crystal, space group, theory, result
La₁₂InSn₃, P4/mmm, r2SCAN meta-GGA, nearest-neighbour La–Sn distance 3.56 Å; first-neighbor distance r(La–La) 3.57 Å; nearest-neighbour La–In distance 3.58 Å
Sr₂Ir₂Ga₃, C2/m, r2SCAN meta-GGA, nearest-neighbour Ir–Ga distance 2.52 Å; nearest-neighbour Sr–Ir distance 3.07 Å